Simulation summary

yttrium rhodium bromide (Y7RhBr12) [R-3, No. 148]
functional: r2SCAN+rVV10 shifted to the HSE06 gap
real part of the refractive index at 589 nm with the electric field perpendicular to c: 1.93
refractive index n_c at 589 nm: 2.26

Rb6H4Se [Cmcm, No. 63]
functional: r2SCAN+rVV10 shifted to the HSE06 gap
index of refraction for a-polarized light (589 nm): 1.78
refractive index n along [010] at λ = 589 nm: 1.82
refractive index n_c at 589 nm: 1.80

La3CuO2Se3 [Pnma]
functional: r2SCAN shifted to the HSE06 gap
index of refraction for a-polarized light (589 nm): 3.09
refractive index n along [010] at λ = 589 nm: 3.37
refractive index n_c at 589 nm: 3.07

TlSbTe2 [R-3m, No. 166]
functional: r2SCAN+rVV10 shifted to the HSE06 gap
real part of the refractive index at 589 nm with the electric field perpendicular to c: 5.87
refractive index n_c at 589 nm: 5.97

C9H13Cl2NO2 [P2_1, No. 4]
functional: r2SCAN+rVV10 shifted to the HSE06 gap
index of refraction at 589 nm almost perpendicular to the ab-plane: 1.67
refractive index n along [010] at λ = 589 nm: 1.69
refractive index at 589 nm for light polarized at 5° to a: 1.71

potassium cobalt oxide (K2CoO3) [Cmcm, No. 63]
functional: r2SCAN+U shifted to the HSE06 gap
index of refraction for a-polarized light (589 nm): 2.08
refractive index n along [010] at λ = 589 nm: 2.10
refractive index n_c at 589 nm: 2.47

C14H18Br2N2 [P1, No. 1]
functional: r2SCAN+rVV10 shifted to the HSE06 gap
refractive index at 589 nm for light polarized at 34° to b: 1.63
index of refraction at 589 nm for light polarized 31° from the c-axis: 1.89
refractive index at 589 nm for light polarized at 36° to a: 2.00

sodium palladium oxide (Na2Pd3O7) [P-1, No. 2]
functional: r2SCAN shifted to the HSE06 gap
refractive index at 589 nm for light polarized at 36° to b: 2.25
refractive index at 589 nm for light polarized at 54° to b: 2.74
index of refraction at 589 nm for light polarized 17° from the c-axis: 2.75

C20H32Cl2CuN4O12 [P-1, No. 2]
functional: r2SCAN+rVV10 shifted to the HSE06 gap
refractive index at 589 nm for light polarized at 3° to a: 1.55
index of refraction at 589 nm for light polarized 31° from the c-axis: 1.78
refractive index at 589 nm for light polarized at 23° to b: 2.42

rubidium potassium gold antimonide (RbK2Au3Sb2) [R-3m, No. 166]
functional: r2SCAN shifted to the HSE06 gap + spin-orbit coupling
real part of the refractive index at 589 nm with the electric field perpendicular to c: 4.23
refractive index n_c at 589 nm: 4.73

yttrium indium oxide (Y3InO6) [R-3, No. 148]
functional: r2SCAN shifted to the HSE06 gap
real part of the refractive index at 589 nm with the electric field perpendicular to c: 1.93
refractive index n_c at 589 nm: 1.92

Na2ZrTeSe2 [C2/m, No. 12]
functional: r2SCAN+rVV10 shifted to the HSE06 gap
index of refraction at 589 nm almost perpendicular to the ab-plane: 3.16
refractive index at 589 nm for light polarized at 8° to a: 3.63
refractive index n along [010] at λ = 589 nm: 3.68

sodium uranium fluoride (Na2UF8) [I4/mmm, No. 139]
functional: r2SCAN shifted to the HSE06 gap
real part of the refractive index at 589 nm with the electric field perpendicular to c: 1.63
refractive index n_c at 589 nm: 1.65

sodium thallium barium bromide (NaTlBa2Br6) [R3, No. 146]
functional: r2SCAN+rVV10 shifted to the HSE06 gap
real part of the refractive index at 589 nm with the electric field perpendicular to c: 1.84
refractive index n_c at 589 nm: 1.81

CeSe2Br2 [P-1, No. 2]
functional: r2SCAN+rVV10 shifted to the HSE06 gap
refractive index at 589 nm nearly normal to the ac plane: 2.67
index of refraction at 589 nm for light polarized 56° from the c-axis: 2.52
refractive index at 589 nm for light polarized at 32° to a: 2.68

Ho(SO4)(OH) [P21/c]
functional: r2SCAN shifted to the HSE06 gap
refractive index n along [010] at λ = 589 nm: 1.71
refractive index at 589 nm for light polarized at 57° to a: 1.72
index of refraction at 589 nm for light polarized 15° from the c-axis: 1.72

tin vanadium oxide (SnV3O9) [Cc, No. 9]
functional: r2SCAN+U shifted to the HSE06 gap
refractive index at 589 nm for light polarized at 9° to a: 2.37
index of refraction at 589 nm almost perpendicular to the ab-plane: 2.79
refractive index n along [010] at λ = 589 nm: 3.10

Rb2B2Se7 [C2/c, No. 15]
functional: r2SCAN+rVV10 shifted to the HSE06 gap
refractive index n along [010] at λ = 589 nm: 2.18
index of refraction at 589 nm for light polarized 15° from the c-axis: 2.22
refractive index at 589 nm for light polarized at 46° to a: 2.73

NaGaP2Se6 [P-31c]
functional: r2SCAN+rVV10 shifted to the HSE06 gap
real part of the refractive index at 589 nm with the electric field perpendicular to c: 3.19
refractive index n_c at 589 nm: 2.60

Bi2GeS4 [R-3m, No. 166]
functional: r2SCAN shifted to the HSE06 gap + spin-orbit coupling
real part of the refractive index at 589 nm with the electric field perpendicular to c: 4.68
refractive index n_c at 589 nm: 4.54

iron americium oxide (FeAmO3) [Pnma, No. 62]
functional: r2SCAN+U shifted to the HSE06 gap
index of refraction for a-polarized light (589 nm): 2.40
refractive index n along [010] at λ = 589 nm: 2.50
refractive index n_c at 589 nm: 2.43

zinc iron tungsten oxide (Zn2FeWO6) [P2_1/c, No. 14]
functional: r2SCAN+U shifted to the HSE06 gap
index of refraction at 589 nm for light polarized 56° from the c-axis: 2.48
refractive index at 589 nm for light polarized at 23° to a: 2.57
refractive index n along [010] at λ = 589 nm: 2.60

potassium yttrium selenide (KYSe2) [R-3m, No. 166]
functional: r2SCAN+rVV10 shifted to the HSE06 gap
real part of the refractive index at 589 nm with the electric field perpendicular to c: 2.43
refractive index n_c at 589 nm: 2.28

rubidium copper cadmium fluoride (RbCuCdF6) [Imma, No. 74]
functional: r2SCAN shifted to the HSE06 gap
index of refraction for a-polarized light (589 nm): 1.64
refractive index n along [010] at λ = 589 nm: 1.71
refractive index n_c at 589 nm: 1.68

barium bismuth oxide (Ba5Bi2O2) [P4/mmm, No. 123]
functional: r2SCAN+rVV10 shifted to the HSE06 gap
real part of the refractive index at 589 nm with the electric field perpendicular to c: 3.11
refractive index n_c at 589 nm: 3.16

lithium nickel platinum oxide (LiNiPtO4) [Imma, No. 74]
functional: r2SCAN+U shifted to the HSE06 gap
index of refraction for a-polarized light (589 nm): 3.61
refractive index n along [010] at λ = 589 nm: 3.64
refractive index n_c at 589 nm: 2.80

lanthanum silver bismuth sulfide (LaAg2BiS4) [P2/m, No. 10]
functional: r2SCAN shifted to the HSE06 gap
refractive index at 589 nm for light polarized at 5° to a: 3.43
index of refraction at 589 nm almost perpendicular to the ab-plane: 3.66
refractive index n along [010] at λ = 589 nm: 3.78

AcCO [C2/m, No. 12]
functional: r2SCAN shifted to the HSE06 gap
refractive index n along [010] at λ = 589 nm: 1.97
refractive index at 589 nm for light polarized at 29° to a: 1.98
index of refraction at 589 nm for light polarized 24° from the c-axis: 2.15

K3Y3PaS8 [R-3m]
functional: r2SCAN+rVV10 shifted to the HSE06 gap
real part of the refractive index at 589 nm with the electric field perpendicular to c: 2.33
refractive index n_c at 589 nm: 2.04

potassium copper protactinium telluride (KCuPaTe3) [Cmcm, No. 63]
functional: r2SCAN+rVV10 shifted to the HSE06 gap
index of refraction for a-polarized light (589 nm): 2.95
refractive index n along [010] at λ = 589 nm: 2.63
refractive index n_c at 589 nm: 2.99

BaScBS4 [P21/m]
functional: r2SCAN shifted to the HSE06 gap
index of refraction at 589 nm for light polarized 44° from the c-axis: 2.50
refractive index n along [010] at λ = 589 nm: 2.56
refractive index at 589 nm for light polarized at 26° to a: 2.61

sodium thallium iridium fluoride (NaTlIrF6) [P-31c, No. 163]
functional: r2SCAN shifted to the HSE06 gap
real part of the refractive index at 589 nm with the electric field perpendicular to c: 1.65
refractive index n_c at 589 nm: 1.68